Task: estimate the harmonic transition-state theory on optB88-vdW//rev-vdW-DF2 result for the reaction AlH(N(CH3)2)2* → AlH(N(CH3)2)* + N(CH3)2* on Al-terminated D023-ZrAl3(110) (remark: the same calculation in rev-vdW-DF2 missed its lab check on barriers).
Answer: log10 of the forward rate constant in s⁻¹ (200 °C) 4.8, log10 of the forward rate constant in s⁻¹ (300 °C) 6.4, log10 of the forward rate constant in s⁻¹ (400 °C) 7.5, log10 of the backward rate constant in s⁻¹ (300 °C, per site at unit coverages) 4.9 and log10 of the reaction probability per collision from the gas (300 °C) 0.0

Q: What does harmonic transition-state theory on r²SCAN+rVV10//rev-vdW-DF2 give for the reaction Ru(Me-amd)2(CO)2* + O* → Ru(Me-amd)(CO)2* + CH3NC(CH3)(O)NCH3* on Ru(10-15) precovered with 5.9 O per nm² (1.69 nm² cell, Me-amd: N,N'-dimethylacetamidinate) (remark: the same calculation in rev-vdW-DF2 missed its lab check on clean surfaces' barriers; the layer rearranges into a higher form than its reference, and a lower one may exist; the search may have missed a lower arrangement of the layer; the path's real top is probably higher; only an estimate, as no saddle converged; may be too fast, as any rise to the separated fragments isn't counted)?
A: The log10 of the forward rate constant in s⁻¹ (200 °C, per site at unit coverages) is -2.1, the log10 of the forward rate constant in s⁻¹ (300 °C, per site at unit coverages) is 0.3 and the log10 of the forward rate constant in s⁻¹ (400 °C, per site at unit coverages) is 2.0.

Task: estimate the harmonic transition-state theory on rev-vdW-DF2 result for the reaction SiH3N(CH3)2* → N(CH3)2* + SiH3* on Si-terminated Mo3Si(110) precovered with 3.7 PF3 per nm² (1.35 nm² cell) (remark: this method missed its lab check on clean surfaces' barriers; the layer rearranges into a higher form than its reference, and a lower one may exist; may be too fast, as any rise to the separated fragments isn't counted).
Answer: log10 of the forward rate constant in s⁻¹ (200 °C) -0.5, log10 of the forward rate constant in s⁻¹ (300 °C) 2.1 and log10 of the forward rate constant in s⁻¹ (400 °C) 3.9

Task: estimate the harmonic transition-state theory on RPBE//rev-vdW-DF2 result for SiI4* dissociation to SiI3* + I* on the CoSi2(110) surface exposing both Co and Si (remark: the reactant is unbound in this method, so this means little).
Answer: log10 of the forward rate constant in s⁻¹ (200 °C) 11.6, log10 of the forward rate constant in s⁻¹ (300 °C) 11.8 and log10 of the forward rate constant in s⁻¹ (400 °C) 11.9

Task: estimate the harmonic transition-state theory on rev-vdW-DF2 result for the reaction Al(N(CH3)2)3* → Al(N(CH3)2)2* + N(CH3)2* on Al-terminated RuAl(100) precovered with 14.9 Al per nm² (A = 1.61 nm²) (remark: this method missed its lab check on clean surfaces' barriers; the surface itself rearranges; the layer is metastable; may be too fast, as any rise to the separated fragments isn't counted).
Answer: log10 of the forward rate constant in s⁻¹ (200 °C) 4.4, log10 of the forward rate constant in s⁻¹ (300 °C) 6.0 and log10 of the forward rate constant in s⁻¹ (400 °C) 7.1

Task: estimate the harmonic transition-state theory on RPBE//rev-vdW-DF2 result for the reaction Ir(cyclo[CH2CH2CHCHCH2CHCHCH])(EtCp)* → Ir(EtCp)* + cyclo[CH2CH2CHCHCH2CHCHCH]* on Ir(100) (remark: an adsorbate's ring lies on the surface, and has nearly left its metal; DFT didn't follow the whole path).
Answer: log10 of the forward rate constant in s⁻¹ (200 °C) -0.1, log10 of the forward rate constant in s⁻¹ (300 °C) 2.3 and log10 of the forward rate constant in s⁻¹ (400 °C) 3.9

Task: estimate the harmonic transition-state theory on r²SCAN+rVV10//rev-vdW-DF2 result for the reaction PH3* → PH2* + H* on Si-terminated hexagonal MoSi2(10-11) (remark: the same calculation in rev-vdW-DF2 missed its lab check on barriers).
Answer: log10 of the forward rate constant in s⁻¹ (200 °C) 8.4, log10 of the forward rate constant in s⁻¹ (300 °C) 9.1, log10 of the forward rate constant in s⁻¹ (400 °C) 9.7 and log10 of the reaction probability per collision from the gas (300 °C) 0.0

Q: What does harmonic transition-state theory on rev-vdW-DF2 give for Mo(CO)6* → Mo(CO)5* + CO* on Mo(321) (remark: this method missed its lab check on barriers)?
A: The log10 of the forward rate constant in s⁻¹ (200 °C) is 12.4, the log10 of the forward rate constant in s⁻¹ (300 °C) is 12.5, the log10 of the forward rate constant in s⁻¹ (400 °C) is 12.5 and the log10 of the backward rate constant in s⁻¹ (300 °C, per site at unit coverages) is 2.5.

Q: What does harmonic transition-state theory on RPBE//rev-vdW-DF2 give for the reaction HfH(cyclo[CCHCHCHCH])Cp(NH)* → HfHCp(NH)* + cyclo[CCHCHCHCH]* on Hf/N-terminated HfN(100) (remark: only an estimate, as no saddle converged)?
A: The log10 of the forward rate constant in s⁻¹ (200 °C) is -2.0, the log10 of the forward rate constant in s⁻¹ (300 °C) is 0.5, the log10 of the forward rate constant in s⁻¹ (400 °C) is 2.3 and the log10 of the backward rate constant in s⁻¹ (300 °C, per site at unit coverages) is 6.8.

Q: What does harmonic transition-state theory on r²SCAN+rVV10//rev-vdW-DF2 give for the reaction CH3CCHC(CH2)O* → CH3CCHCCH2* + O* on Al/Cu-terminated θ-CuAl2(101) (remark: the same calculation in rev-vdW-DF2 missed its lab check on barriers)?
A: The log10 of the forward rate constant in s⁻¹ (200 °C) is 10.1, the log10 of the forward rate constant in s⁻¹ (300 °C) is 10.6, the log10 of the forward rate constant in s⁻¹ (400 °C) is 11.0 and the log10 of the backward rate constant in s⁻¹ (300 °C, per site at unit coverages) is 0.0.

Q: What does harmonic transition-state theory on optB88-vdW//rev-vdW-DF2 give for the reaction Al(iPr-amd)(C2H5)2* → Al(iPr-amd)(C2H5)* + C2H5* on Al-terminated NiAl(100) (iPr-amd: N,N'-diisopropylacetamidinate) (remark: the same calculation in rev-vdW-DF2 missed its lab check on barriers; a bond is so stretched that an adsorbate may be little more than its pieces)?
A: The log10 of the forward rate constant in s⁻¹ (200 °C) is 9.2, the log10 of the forward rate constant in s⁻¹ (300 °C) is 9.7 and the log10 of the forward rate constant in s⁻¹ (400 °C) is 10.1.

Task: estimate the harmonic transition-state theory on optB88-vdW//rev-vdW-DF2 result for the reaction Rh(acac)(cod)* + O* → Rh(CH3C(O)CHC(CH2)O)(cod)* + OH* on Rh(211) precovered with 7.9 O per nm² (1.78 nm² cell, acac: acetylacetonate, cod: 1,5-cyclooctadiene) (remark: the same calculation in rev-vdW-DF2 missed its lab check on clean surfaces' barriers; the surface itself rearranges; the layer rearranges into a higher form than its reference, and a lower one may exist; the barrier may be too high, as the path starts above the reactants' lowest state; may be too fast, as any rise to the separated fragments isn't counted).
Answer: log10 of the forward rate constant in s⁻¹ (200 °C, per site at unit coverages) -7.3, log10 of the forward rate constant in s⁻¹ (300 °C, per site at unit coverages) -3.8 and log10 of the forward rate constant in s⁻¹ (400 °C, per site at unit coverages) -1.4